AgInGeS4 (space group I-4); r2SCAN+rVV10; maximum zone-center phonon frequency without the nonanalytic correction 391 cm⁻¹; wavenumber of the most intense infrared absorption band 355 cm⁻¹; ratio of strongest-line to total infrared intensity (I$_{max}$/I$_{tot}$) 39 %; IR intensity of the strongest mode 722 km/mol per formula unit; ΣI_IR/V (all modes) 11.48 km/mol per Å³
tetragonal YIr$_{2}$P (space group I4$_{1}$/amd); r²SCAN; maximum zone-center phonon frequency without the nonanalytic correction 508 cm⁻¹; lowest optical phonon frequency 39 cm⁻¹; Y vibrational wavenumber (in phase with its own images) 132.3 cm⁻¹
cubic ScAu$_{4}$In (space group F$\bar{4}$3m); r²SCAN; maximum zone-center phonon frequency without the nonanalytic correction 230 cm⁻¹; lowest optical phonon frequency -57 cm⁻¹
monoclinic BaAu$_{2}$Sb$_{2}$ (space group P2$_{1}$/m); r²SCAN; maximum zone-center phonon frequency without the nonanalytic correction 154 cm⁻¹; lowest optical phonon frequency 33 cm⁻¹; Ba vibrational wavenumber (in phase with its own images) 74.5 cm⁻¹